First-principles data

[r2SCAN+rVV10] BaCaHf2O6 (Imm2), neutral O vacancy (site 2 of 3), 30-atom cell, from the pure elements: defect formation energy = 7.14 eV